crystal	space group	functional	net magnetization [μ_B/atom]
TlSbO₂	Pbcm	r²SCAN	0.0
Li₂RbI₃	Pmn2₁	r2SCAN+rVV10	0.0